Simulation summary

crystal & symmetry & system & method & remark & result \\
\hline
NbTaTi2O8 & No. 6 & +2.4% biaxial strain in the (100) plane, other dimensions held & GGA-PBEsol & doubtful & DOS near E_F (about ±0.4 eV) 0.514 states/eV per atom \\
GeSi11C2 & No. 160 & -2.4% biaxial strain in the (0001) plane & GGA-PBE & - & DOS near E_F (about ±0.4 eV) 0.132 states/eV per atom \\
CuZnO2 & P4/nmm & - & revPBE & - & DOS near E_F (about ±0.4 eV) 0.296 states/eV per atom \\
Ga2NAs & Cm & -1% biaxial strain in the (001) plane & LDA & - & DOS near E_F (about ±0.4 eV) 0.078 states/eV per atom \\
InAuS & Cmme & - & LDA & doubtful & DOS near E_F (about ±0.4 eV) 0.287 states/eV per atom \\
Sn4Au3InCu4 & No. 99 & +1.6% biaxial strain in the (001) plane & WC & - & DOS near E_F (about ±0.4 eV) 0.333 states/eV per atom \\
Hf2ZrC3 & Cmcm & -0.8% biaxial strain in the (001) plane & GGA-PBE & - & DOS near E_F (about ±0.4 eV) 0.140 states/eV per atom; strain energy 3.134 meV/atom; average in-plane stress (tensile positive) -4.723 GPa \\
Nb2Ta3HfN6 & No. 156 & - & r2SCAN+SOC & - & DOS near E_F (about ±0.4 eV) 0.374 states/eV per atom \\